Relaxed structures from a DFT study of these cases:
- B on Si's site with added H near the interface of SiO2 on Si(001)
- B on Si's site near the interface of SiO2 on Si(001)

They can include metastable forms and reference structures, such as a clean host or a free molecule. Learned potentials proposed many of the starting structures, and made any amorphous part.

A periodic cell (BH7O86Si165, charge -2), relaxed in r2SCAN:
259
Lattice="12.1738 0 0 0 12.1738 0 -0.3008 0.1299 29.8115" pbc="T T T"
O 5.972 6.072 0.094
Si 9.358 11.253 0.103
O 3.812 1.391 0.201
Si 2.462 8.951 0.403
Si 2.263 0.926 0.542
O 10.422 10.099 0.475
Si 4.484 5.553 0.637
Si 11.727 7.68 0.634
Si 7.115 10.568 0.626
Si 5.292 1.922 0.694
Si 11.911 3.911 0.734
Si 7.46 6.619 0.669
Si 9.561 3.289 0.892
O 9.868 0.32 0.991
Si 2.324 10.983 1.682
Si 3.518 7.341 1.823
Si 6.114 0.081 1.924
Si 7.204 8.59 1.931
Si 10.908 9.437 1.923
Si 1.118 2.435 1.952
Si 8.412 4.968 2.033
Si 12.102 5.872 1.984
Si 4.822 3.737 2.068
Si 9.661 1.397 2.214
Si 5.325 8.011 3.242
Si 0.515 10.418 3.168
Si 4.174 11.563 3.151
Si 2.921 3.142 3.32
Si 1.765 6.643 3.263
Si 9.041 9.095 3.331
Si 7.806 0.691 3.434
Si 11.579 1.779 3.448
Si 6.642 4.286 3.412
Si 10.246 5.554 3.389
Si 1.124 8.55 4.55
Si 3.544 1.221 4.571
Si 5.989 6.181 4.645
Si 4.751 9.805 4.635
Si 10.872 3.675 4.695
Si 2.363 4.919 4.729
Si 8.442 10.964 4.673
Si 12.124 12.11 4.73
Si 7.201 2.482 4.793
Si 9.649 7.343 4.763
Si 1.778 0.61 6.029
Si 5.33 1.835 6.033
Si 4.2 5.532 6.048
Si 11.519 7.97 6.024
Si 2.929 9.158 5.982
Si 6.595 10.373 6.019
Si 9.06 3.072 6.085
Si 0.515 4.304 6.052
Si 7.795 6.74 6.064
Si 10.259 11.556 6.057
Si 9.663 1.229 7.41
Si 1.138 2.457 7.381
Si 4.772 3.679 7.394
Si 8.418 4.905 7.417
Si 12.095 6.133 7.398
Si 3.566 7.356 7.39
Si 7.202 8.565 7.418
Si 10.876 9.751 7.427
Si 2.355 10.966 7.395
Si 5.981 12.194 7.394
Si 7.817 0.641 8.753
Si 11.488 1.859 8.758
Si 2.952 3.082 8.756
Si 6.595 4.274 8.774
Si 10.255 5.525 8.752
Si 1.748 6.724 8.755
Si 5.388 7.947 8.781
Si 9.038 9.148 8.787
Si 0.525 10.386 8.769
Si 4.168 11.57 8.768
Si -0.079 0.047 10.125
Si 3.558 1.248 10.109
Si 7.221 2.46 10.139
Si 10.878 3.702 10.113
Si 2.365 4.903 10.13
Si 5.986 6.102 10.146
Si 1.125 8.542 10.108
Si 4.777 9.762 10.146
Si 8.427 10.999 10.122
Si 9.63 7.305 10.151
Si 1.739 0.652 11.487
Si 5.378 1.85 11.477
Si 9.053 3.105 11.49
Si 0.542 4.286 11.476
Si 4.17 5.509 11.533
Si 7.812 6.673 11.535
Si 11.479 7.917 11.47
Si 2.938 9.131 11.478
Si 6.599 10.412 11.492
Si 10.254 11.636 11.473
Si -0.041 6.103 12.843
Si 7.174 8.551 12.806
Si 10.84 9.767 12.768
Si 2.368 10.975 12.792
Si 9.687 1.308 12.855
Si 1.156 2.481 12.865
Si 4.776 3.654 12.863
Si 3.513 7.333 12.9
Si 5.958 12.222 12.869
Si 8.449 4.86 12.962
Si 9 9.186 14.118
Si 0.515 10.335 14.08
Si 7.821 0.742 14.168
Si 2.979 3.058 14.249
Si 10.382 5.456 14.243
Si 5.362 7.991 14.201
Si 4.097 11.67 14.22
Si 11.495 1.945 14.252
Si 6.563 4.212 14.304
Si 1.732 6.641 14.319
Si 9.732 7.389 15.431
Si 8.389 11.055 15.435
Si -0.078 12.161 15.407
Si 5.959 6.16 15.515
Si 1.076 8.557 15.544
Si 4.771 9.832 15.551
Si 2.349 4.803 15.731
Si 7.189 2.381 15.777
Si 11.13 3.757 15.762
Si 3.559 1.383 15.855
Si 7.954 6.567 16.649
Si 10.313 11.413 16.713
Si 1.78 0.158 16.822
H 3.428 2.604 16.823
Si 8.993 3.547 16.842
Si 2.833 9.402 16.831
Si 6.475 10.919 16.79
Si 11.288 8.443 16.865
Si 5.6 1.012 17.04
Si 4.25 5.572 17.008
B 0.794 4.365 17.081
O 8.34 5.045 17.103
O 10.753 9.93 17.269
O 2.304 10.86 17.347
O 0.455 5.667 17.553
H 4.822 4.434 17.79
H 10.055 0.12 17.885
O 7.857 7.564 17.946
O 1.2 0.829 18.197
O 1.055 3.463 18.162
O 3.078 8.478 18.186
O 6.931 10.121 18.174
O 9.244 3.093 18.416
O 11.444 7.78 18.35
Si 4.135 7.316 18.629
Si 11.781 6.26 18.769
Si 7.04 8.641 18.815
Si 1.567 2.19 18.981
O 10.396 5.46 18.965
O 5.54 8.069 18.989
Si 4.602 1.364 19.201
O 3.173 2.17 19.295
Si 9.66 4.161 19.561
O 4.364 12.031 19.832
O 3.701 6.743 20.13
O 5.587 2.167 20.231
O 0.436 6.272 20.153
O 7.838 8.79 20.22
O 0.762 2.072 20.407
O 8.378 4.681 20.384
O 10.683 3.443 20.556
H 2.139 11.03 20.587
O 6.048 5.724 20.797
H 2.391 7.94 21.049
Si 3.472 11.406 21.046
O 10.595 0.883 21.123
O 7.991 1.466 21.063
O 8.725 11.143 21.117
Si 11.527 2.229 21.157
Si 4.686 6.372 21.374
Si 6.552 2.046 21.51
Si 7.27 4.941 21.498
Si 8.126 9.696 21.521
Si 9.114 0.447 21.621
Si 0.534 6.91 21.619
O 1.715 8.005 21.735
O 4.203 10.104 21.686
O 11.321 7.631 22.03
O 6.762 3.531 22.125
O 3.356 0.346 22.226
O 5.063 7.702 22.21
O 3.984 5.26 22.32
O 6.729 9.826 22.321
O 9.203 9.041 22.52
O 0.766 5.663 22.634
Si 5.238 9.265 22.578
O 5.88 1.097 22.659
O 11.776 2.643 22.714
O 7.784 5.859 22.74
O 9.03 0.534 23.245
Si 4.348 1.144 23.207
O 3.897 2.691 23.173
O 9.961 4.568 23.2
Si 10.401 8.226 23.198
Si 3.868 4.241 23.567
Si 10.998 3.506 23.835
Si 8.95 5.655 23.84
O 9.747 7.035 24.096
Si 1.067 5.301 24.164
O 11.298 9.136 24.209
O 4.985 9.438 24.185
O 2.451 4.501 24.291
O 11.298 0.233 24.449
Si 9.847 0.932 24.567
O 4.255 0.467 24.691
O 10.096 2.518 24.745
O -0.098 4.319 24.733
O 5.037 4.52 24.668
O 1.136 6.662 25.022
O 1.7 11.999 24.955
O 4.791 7.059 25.13
O 8.369 5.123 25.248
Si 5.429 8.511 25.439
O 7.057 8.487 25.598
Si 0.22 12.157 25.594
Si 4.935 5.623 25.847
Si 11.18 9.372 25.814
Si 3.09 12.283 25.753
O 9.066 0.437 25.874
O 9.586 9.425 26.078
O -0.242 10.745 26.284
Si 1.115 7.373 26.467
O 2.258 8.521 26.493
O 0.311 1.312 26.561
O 11.861 8.134 26.628
Si 8.072 9.263 26.604
O 2.906 1.395 26.732
Si 7.74 5.081 26.726
O 6.268 5.747 26.743
O 3.304 11.008 26.722
O 3.668 5.251 26.761
O 7.453 10.751 26.798
O 4.816 8.98 26.87
O 7.454 3.558 27.174
Si 3.319 9.481 27.247
Si 8.28 12.094 27.164
Si 1.552 1.926 27.454
O 1.743 3.549 27.609
O 1.378 6.209 27.584
O 7.275 1.04 27.737
O 8.724 5.882 27.742
Si 2.47 5.006 27.806
O 8.171 8.476 28.011
O 9.32 11.723 28.345
Si 7.285 2.518 28.392
Si 8.733 7.154 28.784
O 3.014 9.383 28.835
O 1.266 1.212 28.882
H -0.166 4.28 29.135
O 5.891 2.605 29.23
H 6.03 10.483 29.191
O 8.56 2.802 29.336
O 3.155 5.155 29.269
O 10.263 7.424 29.315
O 0.665 8.459 29.807

A periodic cell (BH7O86Si165, charge -1, net moment 1 μB), relaxed in r2SCAN:
259
Lattice="12.1738 0 0 0 12.1738 0 -0.3008 0.1299 29.8115" pbc="T T T"
O 0.969 8.333 0
O 5.974 6.077 0.099
Si 9.364 11.26 0.104
O 3.815 1.396 0.209
Si 2.465 8.956 0.403
Si 2.264 0.931 0.541
O 10.423 10.101 0.476
Si 4.485 5.558 0.638
Si 11.729 7.684 0.634
Si 7.119 10.575 0.626
Si 5.295 1.927 0.697
Si 11.912 3.918 0.735
Si 7.463 6.624 0.668
Si 9.563 3.293 0.892
O 9.878 0.319 1.003
Si 2.326 10.989 1.682
Si 3.52 7.346 1.824
Si 6.117 0.086 1.925
Si 7.207 8.596 1.93
Si 10.91 9.441 1.923
Si 1.119 2.441 1.952
Si 8.415 4.974 2.034
Si 12.103 5.877 1.987
Si 4.825 3.742 2.07
Si 9.664 1.403 2.217
Si 5.327 8.018 3.241
Si 0.516 10.424 3.167
Si 4.176 11.568 3.151
Si 2.922 3.148 3.319
Si 1.766 6.649 3.264
Si 9.042 9.101 3.331
Si 7.808 0.697 3.436
Si 6.644 4.292 3.413
Si 10.247 5.562 3.39
Si 11.582 1.789 3.452
Si 3.546 1.228 4.569
Si 5.991 6.188 4.646
Si 1.124 8.557 4.55
Si 4.752 9.811 4.634
Si 10.875 3.686 4.7
Si 2.364 4.925 4.729
Si 8.442 10.969 4.674
Si 12.125 12.117 4.729
Si 7.204 2.488 4.793
Si 9.65 7.351 4.763
Si 1.778 0.617 6.027
Si 5.331 1.842 6.03
Si 4.201 5.539 6.047
Si 11.518 7.978 6.026
Si 2.93 9.165 5.981
Si 6.594 10.378 6.018
Si 9.062 3.08 6.086
Si 0.519 4.316 6.056
Si 7.796 6.747 6.066
Si 10.26 11.563 6.055
Si 9.665 1.235 7.408
Si 1.139 2.463 7.379
Si 4.774 3.686 7.392
Si 8.422 4.913 7.418
Si 12.096 6.146 7.403
Si 3.565 7.363 7.39
Si 7.202 8.572 7.419
Si 10.873 9.761 7.429
Si 2.354 10.973 7.392
Si 5.982 12.201 7.391
Si 7.817 0.647 8.749
Si 11.488 1.866 8.755
Si 2.953 3.089 8.751
Si 6.597 4.282 8.771
Si 10.258 5.533 8.756
Si 1.751 6.737 8.762
Si 5.387 7.951 8.781
Si 9.035 9.155 8.79
Si 0.526 10.396 8.767
Si 4.168 11.579 8.763
Si -0.083 0.054 10.122
Si 3.557 1.256 10.103
Si 7.228 2.468 10.131
Si 10.881 3.705 10.114
Si 2.364 4.908 10.127
Si 5.987 6.106 10.146
Si 1.122 8.558 10.115
Si 4.774 9.771 10.141
Si 8.426 11.01 10.123
Si 9.628 7.313 10.151
Si 1.735 0.669 11.482
Si 5.382 1.865 11.464
Si 9.054 3.111 11.489
Si 0.546 4.291 11.478
Si 4.167 5.514 11.528
Si 7.812 6.679 11.535
Si 11.474 7.925 11.472
Si 2.944 9.14 11.484
Si 6.596 10.406 11.488
Si 10.254 11.642 11.475
Si -0.048 6.106 12.837
Si 7.175 8.554 12.811
Si 10.831 9.772 12.771
Si 2.335 10.991 12.794
Si 5.991 0.074 12.854
Si 9.693 1.315 12.854
Si 1.15 2.483 12.877
Si 4.792 3.663 12.861
Si 3.509 7.335 12.896
Si 8.453 4.867 12.958
Si 8.996 9.187 14.127
Si 0.496 10.333 14.097
Si 7.836 0.75 14.177
Si 2.991 3.066 14.242
Si 10.38 5.461 14.243
Si 5.358 7.983 14.194
Si 4.142 11.59 14.169
Si 11.488 1.952 14.265
Si 6.568 4.227 14.302
Si 1.724 6.643 14.303
Si 9.725 7.385 15.435
Si 8.381 11.054 15.443
Si -0.114 12.159 15.418
Si 5.951 6.161 15.527
Si 1.059 8.542 15.542
Si 4.765 9.808 15.579
Si 2.33 4.808 15.716
Si 3.549 1.28 15.787
Si 7.186 2.394 15.769
Si 11.117 3.766 15.768
Si 7.948 6.573 16.659
Si 10.292 11.405 16.74
Si 1.744 0.109 16.825
H 3.336 2.45 16.782
Si 2.811 9.366 16.839
Si 6.465 10.916 16.795
Si 8.984 3.554 16.857
Si 11.276 8.433 16.876
Si 5.595 1.022 17.028
Si 4.236 5.549 17.005
B 0.773 4.358 17.07
O 8.321 5.047 17.109
O 10.744 9.921 17.278
O 2.276 10.822 17.353
O 0.464 5.66 17.557
H 4.794 4.376 17.747
H 10.036 0.107 17.914
O 7.863 7.586 17.942
O 1.049 3.438 18.129
O 1.232 0.815 18.199
O 3.064 8.435 18.178
O 6.91 10.129 18.183
O 9.232 3.09 18.423
O 11.448 7.771 18.355
Si 4.13 7.285 18.639
Si 11.784 6.249 18.776
Si 7.03 8.644 18.821
O 10.397 5.447 18.947
Si 1.565 2.189 18.979
O 5.532 8.055 18.956
Si 4.591 1.364 19.204
O 3.18 2.203 19.257
Si 9.662 4.158 19.568
O 4.324 12.034 19.812
O 3.705 6.727 20.138
O 5.6 2.151 20.211
O 0.434 6.255 20.158
O 7.818 8.795 20.226
O 0.767 2.067 20.399
O 8.386 4.685 20.391
O 10.698 3.44 20.546
H 2.129 11.014 20.604
O 6.056 5.729 20.798
H 2.397 7.927 21.05
O 10.599 0.881 21.118
O 7.997 1.463 21.058
O 8.727 11.141 21.114
Si 3.462 11.404 21.053
Si 11.531 2.225 21.16
Si 4.695 6.37 21.388
Si 6.557 2.038 21.504
Si 7.273 4.939 21.504
Si 8.127 9.696 21.53
Si 9.119 0.444 21.623
Si 0.538 6.901 21.624
O 1.71 8.008 21.722
O 4.219 10.117 21.683
O 11.322 7.617 22.033
O 6.757 3.526 22.112
O 3.352 0.359 22.217
O 5.065 7.712 22.204
O 3.997 5.26 22.334
O 6.736 9.83 22.336
O 9.211 9.033 22.51
O 5.877 1.088 22.643
O 0.784 5.657 22.635
Si 5.242 9.271 22.587
O 11.782 2.644 22.711
O 7.783 5.85 22.75
O 9.034 0.534 23.244
Si 4.349 1.145 23.207
O 3.908 2.693 23.173
O 9.968 4.57 23.197
Si 10.405 8.221 23.201
Si 3.878 4.24 23.582
Si 11.004 3.506 23.836
Si 8.955 5.651 23.846
O 9.746 7.034 24.099
Si 1.076 5.298 24.17
O 11.303 9.134 24.207
O 4.981 9.439 24.19
O 2.459 4.498 24.301
O 11.3 0.233 24.449
Si 9.849 0.932 24.569
O 4.257 0.463 24.685
O 10.099 2.518 24.741
O -0.092 4.317 24.732
O 5.047 4.517 24.679
O 1.14 6.662 25.022
O 1.703 12 24.952
O 4.799 7.058 25.13
O 8.379 5.117 25.253
Si 5.432 8.512 25.443
O 7.059 8.494 25.596
Si 0.224 12.157 25.593
Si 11.184 9.372 25.813
Si 3.092 12.281 25.752
O 9.065 0.44 25.875
Si 4.944 5.625 25.855
O 9.59 9.428 26.075
O -0.238 10.745 26.282
Si 1.118 7.374 26.468
O 2.26 8.522 26.495
O 0.315 1.313 26.56
O 11.863 8.133 26.628
Si 8.076 9.266 26.603
O 2.911 1.396 26.729
Si 7.747 5.081 26.731
O 6.279 5.753 26.748
O 3.309 11.008 26.721
O 3.677 5.255 26.768
O 7.459 10.753 26.805
O 4.818 8.978 26.875
O 7.456 3.559 27.178
Si 3.322 9.481 27.248
Si 8.282 12.098 27.167
Si 1.556 1.928 27.451
O 1.748 3.55 27.61
O 1.381 6.209 27.585
O 7.276 1.04 27.743
O 8.733 5.88 27.748
Si 2.474 5.008 27.808
O 8.177 8.476 28.009
O 9.326 11.734 28.349
Si 7.286 2.519 28.395
Si 8.738 7.156 28.782
O 3.016 9.387 28.838
O 1.27 1.215 28.881
H -0.161 4.287 29.137
O 5.893 2.609 29.235
H 6.032 10.49 29.193
O 8.561 2.802 29.342
O 3.155 5.158 29.274
O 10.267 7.426 29.32

A periodic cell (BH7O86Si165), relaxed in r2SCAN:
259
Lattice="12.1738 0 0 0 12.1738 0 -0.3008 0.1299 29.8115" pbc="T T T"
O 0.966 8.334 0.004
O 5.968 6.078 0.102
Si 9.358 11.26 0.102
O 3.806 1.396 0.211
Si 2.461 8.956 0.408
Si 2.255 0.933 0.542
O 10.415 10.1 0.476
Si 4.481 5.56 0.64
Si 11.726 7.686 0.635
Si 7.113 10.575 0.623
Si 5.287 1.927 0.694
Si 11.905 3.918 0.734
Si 7.458 6.626 0.667
Si 9.556 3.292 0.891
O 9.872 0.316 1.006
Si 2.318 10.99 1.683
Si 3.514 7.346 1.829
Si 6.109 0.085 1.923
Si 7.2 8.597 1.929
Si 10.903 9.442 1.922
Si 1.111 2.442 1.953
Si 8.409 4.974 2.033
Si 12.097 5.877 1.987
Si 4.818 3.741 2.069
Si 9.655 1.402 2.216
Si 4.169 11.568 3.149
Si 5.322 8.018 3.241
Si 0.509 10.425 3.167
Si 2.915 3.148 3.318
Si 1.76 6.648 3.264
Si 9.034 9.101 3.33
Si 7.799 0.695 3.434
Si 6.638 4.291 3.411
Si 10.241 5.561 3.388
Si 11.574 1.789 3.451
Si 1.117 8.557 4.548
Si 3.538 1.227 4.567
Si 5.985 6.187 4.643
Si 4.745 9.811 4.632
Si 10.866 3.685 4.697
Si 2.357 4.924 4.727
Si 8.434 10.968 4.673
Si 12.116 12.117 4.728
Si 7.196 2.487 4.79
Si 9.643 7.35 4.761
Si 1.771 0.617 6.024
Si 5.323 1.841 6.027
Si 4.194 5.537 6.043
Si 11.512 7.977 6.024
Si 2.923 9.163 5.978
Si 6.586 10.376 6.017
Si 9.053 3.079 6.083
Si 0.511 4.313 6.051
Si 7.79 6.745 6.061
Si 10.25 11.563 6.054
Si 9.654 1.235 7.406
Si 1.13 2.463 7.375
Si 4.765 3.684 7.388
Si 8.412 4.911 7.414
Si 12.088 6.141 7.398
Si 3.558 7.36 7.385
Si 7.194 8.567 7.416
Si 10.866 9.759 7.425
Si 2.347 10.972 7.387
Si 5.974 12.2 7.388
Si 7.806 0.647 8.748
Si 11.478 1.867 8.75
Si 2.944 3.089 8.747
Si 10.249 5.531 8.75
Si 6.587 4.28 8.766
Si 1.744 6.729 8.754
Si 5.379 7.943 8.777
Si 9.03 9.15 8.783
Si 0.52 10.396 8.762
Si 4.16 11.576 8.759
Si -0.091 0.056 10.116
Si 3.547 1.254 10.097
Si 7.216 2.47 10.129
Si 10.868 3.704 10.108
Si 2.359 4.906 10.127
Si 5.977 6.099 10.147
Si 9.619 7.309 10.147
Si 1.11 8.549 10.099
Si 4.769 9.765 10.131
Si 8.424 11.006 10.113
Si 1.726 0.672 11.478
Si 5.367 1.866 11.46
Si 9.042 3.112 11.486
Si 0.532 4.301 11.469
Si 4.16 5.508 11.539
Si 7.804 6.674 11.531
Si 11.467 7.921 11.462
Si 2.935 9.12 11.46
Si 6.598 10.394 11.473
Si 10.249 11.637 11.469
Si 5.994 0.065 12.823
Si 9.685 1.313 12.841
Si -0.056 6.112 12.836
Si 7.169 8.547 12.807
Si 10.82 9.765 12.762
Si 2.303 10.96 12.756
Si 1.116 2.49 12.869
Si 4.784 3.652 12.88
Si 3.506 7.337 12.901
Si 8.449 4.867 12.958
Si 8.992 9.173 14.121
Si 0.485 10.318 14.091
Si 4.137 11.537 14.104
Si 7.83 0.735 14.165
Si 10.374 5.47 14.242
Si 5.36 7.98 14.202
Si 11.466 1.961 14.266
Si 2.937 3.129 14.257
Si 6.562 4.241 14.313
Si 1.716 6.66 14.303
Si 3.275 1.097 15.406
Si 9.724 7.388 15.446
Si 8.379 11.043 15.428
Si 12.012 12.146 15.393
Si 5.949 6.166 15.548
Si 1.049 8.55 15.56
Si 4.744 9.807 15.579
Si 7.269 2.416 15.75
Si 11.133 3.786 15.764
Si 2.313 4.856 15.751
H 4.556 1.481 16.309
Si 7.951 6.576 16.674
Si 10.266 11.405 16.746
Si 1.658 0.095 16.828
Si 6.475 10.886 16.785
Si 9.032 3.578 16.874
Si 11.265 8.441 16.894
Si 2.8 9.38 16.857
Si 4.231 5.567 17.026
B 0.751 4.389 17.073
O 8.324 5.047 17.114
Si 5.831 1.059 17.192
O 10.732 9.932 17.289
O 2.285 10.855 17.36
O 0.431 5.684 17.564
H 4.764 4.374 17.756
H 10.021 0.127 17.907
O 7.867 7.585 17.958
O 1.038 3.462 18.124
O 1.198 0.848 18.18
O 3.067 8.457 18.195
O 6.911 10.123 18.178
O 9.257 3.101 18.434
O 11.437 7.795 18.377
Si 4.128 7.301 18.663
Si 11.769 6.272 18.799
Si 7.037 8.643 18.84
Si 1.55 2.215 18.969
O 10.376 5.477 18.964
O 5.535 8.064 18.963
O 3.185 2.22 19.146
Si 4.583 1.385 19.261
Si 9.67 4.172 19.589
O 4.297 12.054 19.823
O 0.435 6.267 20.168
O 3.71 6.736 20.155
O 7.826 8.81 20.235
O 5.564 2.18 20.27
O 0.786 2.079 20.402
O 8.381 4.666 20.405
O 10.734 3.469 20.544
H 2.121 11.019 20.631
O 6.059 5.725 20.809
O 10.595 0.911 21.102
O 7.978 1.463 21.051
H 2.407 7.926 21.069
O 8.738 11.153 21.114
Si 3.454 11.407 21.082
Si 11.544 2.242 21.169
Si 4.703 6.374 21.407
Si 6.558 2.048 21.548
Si 7.278 4.945 21.525
Si 8.136 9.712 21.544
Si 9.121 0.461 21.622
Si 0.539 6.914 21.638
O 1.708 8.026 21.724
O 4.228 10.123 21.685
O 11.323 7.628 22.039
O 6.768 3.534 22.148
O 3.359 0.372 22.231
O 5.08 7.722 22.206
O 4 5.266 22.346
O 6.74 9.849 22.338
O 9.217 9.046 22.521
O 0.792 5.667 22.641
Si 5.251 9.28 22.598
O 5.882 1.089 22.675
O 11.789 2.652 22.718
O 7.794 5.868 22.754
O 9.039 0.561 23.238
Si 4.351 1.153 23.236
O 3.915 2.702 23.182
O 9.97 4.575 23.201
Si 10.411 8.231 23.214
Si 3.88 4.248 23.599
Si 11.007 3.515 23.846
Si 8.962 5.66 23.857
O 9.754 7.042 24.107
Si 1.078 5.31 24.18
O 11.309 9.144 24.215
O 4.984 9.446 24.196
O 2.458 4.504 24.309
O 11.3 0.238 24.45
Si 9.851 0.941 24.575
O 4.255 0.466 24.706
O 10.105 2.526 24.748
O -0.091 4.328 24.738
O 5.049 4.525 24.692
O 1.141 6.674 25.028
O 1.702 12.004 24.963
O 4.796 7.065 25.135
O 8.377 5.123 25.257
Si 5.432 8.517 25.452
O 7.059 8.496 25.598
Si 0.221 12.164 25.6
Si 3.086 0.112 25.772
Si 11.183 9.381 25.823
O 9.057 0.443 25.87
Si 4.943 5.635 25.867
O 9.588 9.433 26.075
O -0.243 10.755 26.292
Si 1.117 7.383 26.476
O 2.26 8.53 26.503
O 0.309 1.324 26.56
O 11.862 8.142 26.636
Si 8.075 9.27 26.606
O 2.905 1.404 26.741
Si 7.745 5.086 26.737
O 3.305 11.014 26.74
O 3.675 5.264 26.777
O 6.28 5.765 26.755
O 7.455 10.756 26.805
O 4.819 8.986 26.881
O 7.448 3.565 27.179
Si 8.277 12.102 27.166
Si 3.322 9.485 27.259
Si 1.547 1.937 27.457
O 1.741 3.558 27.613
O 1.378 6.216 27.591
O 7.27 1.044 27.738
Si 2.469 5.015 27.813
O 8.734 5.881 27.752
O 8.176 8.479 28.012
O 9.321 11.739 28.348
Si 7.279 2.522 28.393
Si 8.736 7.158 28.784
O 3.018 9.385 28.848
O 1.257 1.223 28.886
H -0.166 4.286 29.138
O 5.886 2.609 29.234
H 6.022 10.487 29.193
O 8.553 2.803 29.342
O 3.147 5.16 29.281
O 10.264 7.427 29.323
